Simulation summary

[r2SCAN] Y4Ag [I4/mmm], (101) surface, 10.4 Å film: density of states within about 0.2 eV of the Fermi level = 1.398 states/eV per atom